Computed values

| Compound | Space group | Case | Method | Result |
|---|---|---|---|---|
| GaHf2C | #160 | - | r2SCAN+SOC | density of electronic states g(E) within roughly 0.4 eV on either side of the Fermi level 0.303 states/eV per atom |
| Cs3Rb3TeSe5 | P31m | 2 + 2 superlattice | GGA-PBEsol | E_f -0.91 eV atom⁻¹ |